Computed values

Q: What does r2SCAN ΔSCF give for a substitutional strontium impurity at the zirconium site paired with a substitutional gallium impurity at the zirconium site in monoclinic ZrO2 (space group P2_1/c, no. 14) (charge -3, atom: O with 1 Ga at 1.87 Å, 1 Zr at 2.02 Å and 1 Sr at 2.36 Å, 1.9 Å from the defect) (remark: such values missed their lab check)?
A: The O 1s XPS chemical shift vs. the equivalent site in the defect-free crystal is -1.15 eV, the O 1s core-level binding energy shift relative to the average over O sites in the perfect crystal is -1.37 eV, the O 1s initial-state CLS vs. the equivalent site in defect-free bulk is -1.22 eV and the final-state term of the O 1s CLS (referenced to the equivalent site in the defect-free bulk) is 0.07 eV.

Q: What does r2SCAN+rVV10//rev-vdW-DF2 give for HCO(ads) → CH(ads) + O(ads) on Al-terminated NiAl(100) (remark: the same calculation in rev-vdW-DF2 missed its lab check)?
A: The forward barrier E_a,fwd, referenced to the adsorbed reactant is 0.46 eV.

Task: estimate the GGA-PBEsol result for the band of the symmetric C-H stretch of CH3 bonded to Al (the lower in wavenumber of 2 such; one mode per cell) at the reacting site before the step AlMe2* → AlMe* + Me* (earlier: AlMe3 monomer dissociates at its bond to Me) on bare amorphous InGaZnO4 (1.2 nm² cell) (remark: such values missed their lab check in r2SCAN+rVV10; one small patch, and a learned potential made the glass).
Answer: band position (harmonic approximation) 2884 cm-1

Q: What does optB88-vdW//rev-vdW-DF2 give for the reaction Ir(cod)(Cp)* + O* → Ir(cyclo[CCH2CH2CHCHCH2CH2CH])(Cp)* + OH* on Ir(211) precovered with 7.7 O per nm² (1.82 nm² cell, cod: 1,5-cyclooctadiene) (remark: the same calculation in rev-vdW-DF2 missed its lab check on clean surfaces' barriers; the clean surface was searched harder than the layer; it binds differently on the clean surface; the clean surface's cell may differ in width)?
A: The transition-state destabilisation relative to the clean surface, both energies referenced to the gas (positive = less stable) is 1.62 eV.

Q: What does TASK on r2SCAN geometries give for anatase-phase TiO2 (space group I41/amd) with 3.12% of the O atoms replaced by F (1.8×10²¹ cm⁻³) (periodic dopants in the neutral charge state, lattice vectors of the r2SCAN-relaxed undoped host, spin-orbit effects omitted) (remark: the same calculation in HSE06 missed its lab check)?
A: The theoretical E_g(doped) − E_g(undoped), taken between host-like band edges is 0.165 eV.

Task: estimate the LAK on r2SCAN geometries result for heavily doped AlAs (F-43m) with 3.12% substitution of As by C ([C] = 6.8×10²⁰ cm⁻³) (periodic dopants in the neutral charge state, lattice vectors of the r2SCAN-relaxed undoped host, spin-orbit effects omitted) (remark: not checked against measurements).
Answer: theoretical host E_g without dopants 2.167 eV

Task: estimate the r2SCAN molecular dynamics result for one impact of a neutral 25 eV He atom on bare W(100) (incident along the normal, on a line that passes 1.45 Å from W at the top and 1.35 Å from W 1.5 Å below the top, slab at 0 K, depths below the host's highest atom, negative above it) (remark: the total energy wasn't well conserved; one trajectory, not a mean).
Answer: slab kinetic energy at 12.1 fs 0.05 eV, slab kinetic energy at 14.4 fs 0.11 eV, slab kinetic energy at 25.6 fs 0.90 eV, slab kinetic energy at 56.6 fs 3.80 eV, slab kinetic energy at 134.8 fs 8.28 eV and slab kinetic energy at 258.9 fs 6.51 eV

Task: estimate the r2SCAN meta-GGA result for a substitutional vanadium impurity at the titanium site in Ti2N (space group P4_2/mnm, no. 136) (remark: not checked against measurements).
Answer: dissolution energy of V with elemental bulk V and Ti as reference states 0.69 eV

Task: estimate the harmonic transition-state theory on r2SCAN+rVV10//rev-vdW-DF2 result for SiH4* + F* → SiH3* + HF* on Si-terminated tetragonal MoSi2(112) at a precoverage of 9.7 F/nm² (lateral cell area: 1.24 nm²) (remark: the same calculation in rev-vdW-DF2 missed its lab check on clean surfaces' barriers; the surface itself rearranges; the layer rearranges into a higher form than its reference, and a lower one may exist; may include a further rebuilding of the surface).
Answer: log10 k_fwd (s⁻¹ per site, unit coverages) at 200 °C -12.9, log10 k_fwd (s⁻¹ per site, unit coverages) at 300 °C -8.6, log10 k_fwd (s⁻¹ per site, unit coverages) at 400 °C -5.5 and log10 of the backward rate constant in site⁻¹ s⁻¹ at 300 °C and unit coverages -1.5

Task: estimate the r2SCAN+rVV10 result for the reaction In(CH3)3(g) → In(CH3)2* + CH3* (dissociative adsorption; In(CH3)2 goes to the P atom and CH3 to the In atom) at two top atoms that face each other across a trough (bare In and bare P) on bare (110) face of InP (lateral cell size 1.47 nm²) (remark: charges from the smooth valence density).
Answer: Bader charge summed over the atoms from the gas phase, adsorbed products 0.09 e

Q: What does LAK ΔSCF on r2SCAN geometries give for a Ga atom (with a share of the trapped electrons; neighbours O at 1.90, 1.93 and 1.95 Å; nearest metal In at 2.60 Å; 1.97 Å from the defect) at an O vacancy holding one H (charge -1; as H on metal; the missing O was bonded to 1 In, 2 Ga and 1 Zn; nearest metals In at 1.6 Å, Ga at 2.0 Å, Ga at 2.1 Å, Zn at 2.7 Å and Ga at 3.5 Å) in amorphous In-Ga-Zn-O (In:Ga:Zn = 2:3:1) (remark: not checked against measurements; a learned potential made the glass; it may ionize in a larger cell; metals trap two of the electrons, and in HSE06 such forms are almost never as stable as charge +1; without the cell's charged background, about 0.2 eV higher per unit of positive charge)?
A: The gallium 2p core-level binding energy minus its mean value in the film without defects is -0.98 eV.

Q: What does ωB97M-V/SMD//B3LYP-D4 give for TS1 for Ti–O bond cleavage in Ti(OH)3-OTi(OH)3 (TiO2 cluster model) by aqueous HF2⁻ (3 further explicit waters, etchant at 1 mol/L, a path on which the metal first binds the new group; at this point: Ti-F forms)?
A: The Wiberg bond order between the central Ti and the leaving O is 1.06, the q_IAO(central Ti) is 1.48 e, the IAO atomic charge on the departing O atom is -0.77 e and the Wiberg index of the developing Ti···F bond is 0.08.

Task: estimate the rev-vdW-DF2 result for the sublimation 1/2 In2(C8H15N2)2(Me)4(s) → InC10H21N2(g) (C8H15N2 has SMILES CC(C)(C)N=C1CCC[N-]1) (molecular crystal, P21/c symmetry, primitive-cell Z = 4, hypothetical structure with the Al analogue as template) (remark: this method missed its lab check on differences between like compounds; the real compound may be bridged, and far less volatile; this functional's sublimation energies depend on the pseudopotentials).
Answer: sublimation energy excluding zero-point and thermal contributions 106.7 kJ/mol and sublimation enthalpy at 298 K from the static energy with a −2RT correction 101.7 kJ/mol

Task: estimate the HSE06 on r2SCAN geometries result for an O atom (bonded to 2 In and 1 Ga; 2.50 Å from the defect) at an O vacancy holding one H (charge -1; as H on metal; the missing O was bonded to 2 In and 1 Ga; nearest metals Ga at 1.9 Å, In at 2.1 Å, In at 2.3 Å, In at 3.2 Å and Ga at 3.3 Å) in amorphous In-Ga-O with In:Ga = 2:1 (remark: such values missed their lab check; a learned potential made the glass; metals trap two of the electrons, and in HSE06 such forms are almost never as stable as charge +1; the sign means little, as η is near 1).
Answer: ¹⁷O QCC (C_Q) 3.42 MHz

Q: What does HSE06 on r2SCAN geometries give for a Zn atom (neighbours O at 1.88, 1.93 and 1.94 Å; nearest metal Ga at 2.84 Å; 2.52 Å from the defect) at an O vacancy (charge +1; the missing O was bonded to 2 Ga and 1 Zn; nearest metals Ga at 1.9 Å, Zn at 2.5 Å, Zn at 2.9 Å, Ga at 3.2 Å and Ga at 3.5 Å) in amorphous Ga-Zn-O with Ga:Zn = 2:1 (remark: not checked against measurements; a learned potential made the glass; the isotropic part lacks core polarization; this form is never the stable one in HSE06)?
A: The isotropic part of the ⁶⁷Zn hyperfine interaction is 27.9 MHz, the ⁶⁷Zn HFC tensor principal value of least magnitude is 24.8 MHz, the ⁶⁷Zn hyperfine principal value (intermediate in magnitude) is 25.9 MHz and the zinc-67 principal hyperfine parameter A of largest magnitude is 32.9 MHz.

Task: estimate the r2SCAN with semicore states result for a Ga atom (bonded to 5 O at 1.82 to 2.07 Å) in amorphous In-Ga-Zn-O (In:Ga:Zn = 1:3:6) (quenched sample no. 6, free of defects) (remark: such values missed their lab check; a learned potential made the glass).
Answer: C_Q(⁷¹Ga) -24.4 MHz

Q: What does ωB97M-V/C-PCM//B3LYP-D4 give for the aqueous cleavage of the Si-O bond of SiF3-OTi(OH)3 (a cluster model of a silicate of Ti) by F⁻ (3 further explicit waters, etchant at 1 mol/L, an alternative to the lowest path found, associative path) (remark: this method missed its lab check; the metal has fewer neighbors than in many solids, so may react far more easily than its film; the metal may hold too few waters; forms with a further bridge, which can be much lower, were left out)?
A: The Gibbs energy of activation at 25 °C taken as the largest increase from the reactants or any preceding minimum is 65.0 kJ/mol.

Task: estimate the r2SCAN+rVV10 on r2SCAN geometries result for cleavage along a (111) plane doped with Nb at Rh sites in Rh (space group Fm-3m, no. 225) (Γ_Nb = 4.0 nm⁻² (1 per 4 primitive 2D cells), cell charge q = 0, cleaved between atomic planes spaced by 2.19 Å) (remark: not checked against measurements; r2SCAN probably overstates the clean faces' magnetism).
Answer: change in unrelaxed cleavage energy per Nb atom with respect to the pristine crystal 0.41 eV, maximum traction under rigid separation (estimated at the r2SCAN peak-traction opening) 37.7 GPa and relative change in maximum cleavage stress with respect to the pristine crystal, estimated at the separation where the r²SCAN traction peaks 1.6 %

Q: What does ωB97M-V//r2SCAN+rVV10 give for the reaction Ga* + 3 F* + 2 Zn(C2H5)2(g) → Ga vacancy + GaF(C2H5)2(g) + 2 ZnF(C2H5)(g) at a top Ga atom (originally bonded to 5 F) on amorphous-state GaF3 (A = 1.39 nm² per surface cell) (remark: r2SCAN+rVV10 missed its lab check on which materials etch; one site of one small amorphous model)?
A: The overall reaction energy per removed atom is 2.09 eV.

Task: estimate the r2SCAN+rVV10 result for a ferroelectric Pca2_1 Hf0.5Zr0.5O2(001) film sandwiched between Mo(110) electrodes under short-circuit conditions (8 cation planes thick, ordered alloy, bcc Mo strained to fit the film, abrupt single-domain model, polarization counted from cubic fluorite, polarized from bottom to top, with one added H atom in the top electrode, one per 79 Å², neutral cell, planes counted from the interface that the polarization points away from) (remark: not checked against measurements).
Answer: defect-induced band shift in cation layer 1 with respect to the Fermi level 0.00 eV, defect-induced band shift in cation layer 2 with respect to the Fermi level 0.00 eV, defect-induced band shift in cation layer 3 with respect to the Fermi level 0.01 eV, defect-induced band shift in cation layer 4 with respect to the Fermi level 0.01 eV, defect-induced band shift in cation layer 5 with respect to the Fermi level 0.01 eV and defect-induced band shift in cation layer 6 with respect to the Fermi level 0.00 eV

Q: What does HSE06 hybrid DFT give for an added N atom (bonded to 3 Si at 1.83 to 1.87 Å; 0.8 Å into the Si from the interface) at a Si dangling bond (backed by three Si, a centre of the Pb family) with N in place of the Si (charge 0; 0.8 Å into the Si from the interface) in a stack of Si4O5N2/Si(001) (remark: one small model of the interface)?
A: The ground-state intrinsic atomic orbital (IAO) charge on the nitrogen atom is -0.98 e.

Task: estimate the LAK on r2SCAN geometries result for an O atom (bonded to 4 In at 2.09 to 2.60 Å) in amorphous In-Ga-Zn-O (In:Ga:Zn = 10:1:1) (quenched sample no. 6, free of defects) (remark: such values missed their lab check; a learned potential made the glass).
Answer: ¹⁷O QCC (C_Q) -2.00 MHz

Task: estimate the r2SCAN-D4//ωB97X-D3(BJ) result for the gas-phase dissociative electron attachment e⁻ + SbH2(NEt2) → SbH2 + NEt2⁻ (remark: not checked against measurements).
Answer: E_th (thermochemical, 0 K) 1.13 eV

Q: What does r2SCAN meta-GGA give for F diffusion along the (11-21)[1-100] symmetric tilt grain boundary in hcp Ru (remark: this method missed its lab check)?
A: The migration energy of the F–vacancy pair on Ru sites along [1-100] is 1.93 eV, the migration energy of the F–vacancy pair on Ru sites along [11-2-6] is 1.97 eV, the E_m of interstitial F along [1-100] is 0.82 eV and the E_m of interstitial F along [11-2-6] is 0.82 eV.